{"formula": "monoclinic zirconia", "case": "C-on-O substitution neighboring a Ti-on-Zr substitution, charge -1, spin 1/2, on the O site with 4 Zr at a mean 2.21 Å, about C1 symmetry, nucleus: Zr with 6 O at 2.04 to 2.30 Å and 1 C at 2.35 Å, 2.35 Å from the atom with the most spin", "xc": "PBEsol on HSE06 geometries", "remark": "this charge is never the stable one", "spin density integrated over the atom's Voronoi cell [electrons]": 0.076}
{"formula": "HI adsorbed on Ru(0001) precovered with 0.6 cymene per nm²", "case": "1.59 nm² cell, cymene: p-cymene", "xc": "RPBE//rev-vdW-DF2", "remark": "the same calculation in rev-vdW-DF2 missed its lab check on clean surfaces; an adsorbed state may be short-lived", "surface binding energy of the adsorbate, E_b (negative if bound) [eV]": -0.09}
{"formula": "gaseous Mo(O)Et", "case": "name: ethyloxomolybdenum", "xc": "G0W0@ωB97X-D3(BJ)//ωB97X-D3(BJ)", "remark": "not checked against measurements", "negative of the energy of occupied level 1 relative to vacuum, counted from the highest, degenerate levels grouped [eV]": 7.4, "negative of the energy of occupied level 2 relative to vacuum, counted from the highest, degenerate levels grouped [eV]": 8.2, "negative of the energy of occupied level 3 relative to vacuum, counted from the highest, degenerate levels grouped [eV]": 8.9, "negative of the energy of occupied level 4 relative to vacuum, counted from the highest, degenerate levels grouped [eV]": 9.5, "negative of the energy of occupied level 5 relative to vacuum, counted from the highest, degenerate levels grouped [eV]": 10.1, "negative of the energy of occupied level 6 relative to vacuum, counted from the highest, degenerate levels grouped [eV]": 11.8}
{"formula": "zirconium carbide (ZrC)", "sg": "Fm-3m", "case": "rhenium impurity atoms dissolved, element-rich limits at μ_i = μ_i(pure element) or where a vacancy formation energy reaches zero, other compounds neglected", "xc": "optB86b-vdW on r²SCAN geometries", "remark": "not checked against measurements", "equilibrium interstitial diffusion activation energy Q in the Zr-rich limit, measured from its lowest-energy site [eV]": 7.03, "equilibrium interstitial diffusion activation energy Q in the C-rich limit, measured from its lowest-energy site [eV]": 8.22}
{"formula": "Si2H6(ads) → SiH3SiH2(ads) + H(ads) on NbSi2(10-12) (Si termination, F precoverage 16.3 nm⁻²)", "case": "1.53 nm² of surface per periodic cell", "xc": "harmonic transition-state theory on optB88-vdW//rev-vdW-DF2", "remark": "the same calculation in rev-vdW-DF2 missed its lab check on clean surfaces' barriers; the layer has a lower arrangement that the search missed; the surface itself rearranges; the layer rearranges into a higher form than its reference, and a lower one may exist; may include a further rebuilding of the surface", "base-10 logarithm of the reaction probability per incident gas molecule at 300 °C, if not blocked by the layer": -14.7}
{"formula": "silicon (Si)", "case": "substitutional Ir dopant, spin-polarized, total moment 0 μB at charge state +1 and 1 μB at charge state 0", "xc": "HSE06 + one-dimensional multiphonon theory", "remark": "from an extrapolated curve; other routes probably dominate; such values missed their lab check badly, and real capture can be far faster", "electron-capture cross section of the +1 charge state at 300 K, direct multiphonon process [cm²]": 1.8e-17, "electron-capture cross section of the +1 charge state at 150 K, direct multiphonon process [cm²]": 2.7e-19, "electron-capture cross section of the +1 charge state at 450 K, direct multiphonon process [cm²]": 1.4e-16, "direct multiphonon electron capture coefficient at 300 K for the defect in charge state +1 [cm³/s]": 3.7e-10, "activation energy of the electron capture cross-section near 300 K, charge state +1 [eV]": 0.15}
{"formula": "dinickel silicide (Ni2Si)", "sg": "Pnma", "case": "Li-on-Si substitution, element-rich limits at μ_i = μ_i(pure element) or where a vacancy formation energy reaches zero, other compounds neglected", "xc": "PBEsol on r²SCAN geometries", "remark": "not checked against measurements", "defect formation energy of dissolved Li, Ni-rich chemical potentials, bulk Li reference [eV]": -0.71, "defect formation energy of dissolved Li, Si-rich chemical potentials, bulk Li reference [eV]": 1.16}
{"formula": "gallium antimonide (GaSb)", "case": "Mn-on-Ga substitution, lowest-energy configuration for each charge state", "xc": "hybrid DFT (HSE06)", "remark": "not checked against measurements", "relaxation volume in charge state -1 with the Fermi level at the valence band maximum [Å³]": 5.2, "charge-state -1 relaxation volume, Fermi level pinned to the conduction band edge [Å³]": -19.3, "biaxial strain coefficient of the formation energy ((001) plane, tensile strain positive) in charge state -1, Fermi energy at the valence-band maximum [meV/%]": -20, "dE^f/dε under [110] uniaxial tension, charge state -1, E_F = E_V [meV/%]": -10}